1. ordered Ta$_{0.5}$Nb$_{0.5}$N (P$\bar{6}$m2, #187), point defect S$_{\mathrm{N}}$, site fraction 1/24: r2SCAN lattice constant a 2.976 angstrom, unit-cell parameter c 5.655 angstrom, avg. dopant–NN distance (6 neighbors) 2.349 angstrom, volume change per atom 2.053 %
2. hcp copper, point defect Co$_{\mathrm{Cu}}$, site fraction 1/36: PBEsol lattice constant a 2.516 angstrom, unit-cell parameter c 4.136 angstrom, avg. dopant–NN distance (12 neighbors) 2.509 angstrom, volume change per atom -0.227 %
3. GeSb$_2$S$_4$ (R3m, #160), point defect Ti$_{\mathrm{Sb}}$ (site 1 of 2), site fraction 1/8: rev-vdW-DF2 lattice constant a 3.842 angstrom, unit-cell parameter c 37.44 angstrom, avg. dopant–NN distance (6 neighbors) 2.502 angstrom, volume change per atom -1.731 %
4. Cs$_2$NiO$_2$ (cesium nickel oxide) (I4/mmm, #139), point defect Pt$_{\mathrm{Ni}}$, site fraction 1/5: PBEsol lattice constant a 4.363 angstrom, unit-cell parameter c 13.47 angstrom, avg. dopant–NN distance (2 neighbors) 1.841 angstrom, volume change per atom 1.084 %
5. BPS4 (I-4), Hg substituting for B, 1 in 5: r2SCAN lattice constant a 5.378 angstrom, unit-cell parameter c 8.390 angstrom, avg. dopant–NN distance (4 neighbors) 2.475 angstrom, volume change per atom 6.085 %
6. ordered Sn$_{0.5}$Ge$_{0.5}$ (P2$_1$/m, #11): PBE lattice constant a 7.628 angstrom, lattice constant b 4.398 angstrom, unit-cell parameter c 10.75 angstrom
7. ordered Si$_{0.5}$Ge$_{0.25}$Sn$_{0.25}$ (P3m1, #156): LDA lattice constant a 4.032 angstrom, unit-cell parameter c 13.32 angstrom
8. Pt-Ni-Cu compound Pt$_2$NiCu$_9$ (P4/mmm, #123), point defect Mn$_{\mathrm{Cu}}$ (site 1 of 4), with 5.56% manganese: LDA lattice constant a 3.610 angstrom, unit-cell parameter c 10.65 angstrom, avg. dopant–NN distance (12 neighbors) 2.531 angstrom, volume change per atom 0.553 %
9. ordered W$_{0.5}$Mo$_{0.5}$Se$_2$ (P$\bar{3}$m1, #164): PBE+D3(BJ) lattice constant a 3.280 angstrom, unit-cell parameter c 25.51 angstrom
10. Sc$_6$GaN$_7$ (scandium gallium nitride) (Immm, #71), point defect Zr$_{\mathrm{Sc}}$ (site 2 of 3), with 8.33% zirconium: PBEsol lattice constant a 3.146 angstrom, lattice constant b 4.467 angstrom, unit-cell parameter c 21.93 angstrom, avg. dopant–NN distance (6 neighbors) 2.221 angstrom, volume change per atom 0.350 %
11. tungsten sulfide selenide (P$\bar{6}$m2, #187), point defect Sb$_{\mathrm{S}}$ (site 1 of 2), site fraction 1/12: PBE+D3(BJ) lattice constant a 3.223 angstrom, unit-cell parameter c 25.12 angstrom, avg. dopant–NN distance (3 neighbors) 2.743 angstrom, volume change per atom 1.365 %
12. Ge$_2$InSbTe$_5$ (P3m1, #156), point defect I$_{\mathrm{Te}}$ (site 3 of 5), site fraction 1/20: r2SCAN+rVV10 lattice constant a 4.196 angstrom, unit-cell parameter c 17.71 angstrom, avg. dopant–NN distance (6 neighbors) 3.284 angstrom, volume change per atom 0.957 %